| crystal | symmetry | system | method | remark | result |
|---|---|---|---|---|---|
| triclinic CaGe2O5 | - | (100) plane strained biaxially by +2% | DFT-PBEsol | - | average in-plane stress (tensile positive) 5.384 GPa |
| ZnBeSe2 | R-3m | - | DFT (LDA) | - | heat of formation -0.35 eV per atom |
| In4P3As | P3m1 | - | PET-MAD-S 1.6 (machine-learned potential) | - | bulk modulus 63 GPa |
| SnRu2Zr | Fm-3m | (001) plane strained biaxially by +0.5% | DFT-r2SCAN | - | DOS within ~0.2 eV of E_F 0.086 states/eV per atom; E_strain 1.023 meV atom⁻¹; average in-plane stress (tensile positive) 1.963 GPa |
| SnAl2Ru3 | P-3m1 | with the lattice vectors of Fe3Al2Sn | DFT-HSE06 | without LO-TO splitting | top zone-centre optical mode 304 1/cm |
| BeCd4SSe4 | Imm2 | - | DFT-PBEsol | doubtful | mean high-frequency relative permittivity 7.400; long-wavelength refractive index n_∞ averaged over polarisation directions 2.720 |
| delafossite CuYO2 | R-3m | - | DFT-PBEsol | - | volume per atom 15.1 Å³ per atom |
| Ga2Ta3Zr | Fmm2 | - | HISS | - | volume per atom 17.4 Å³ per atom |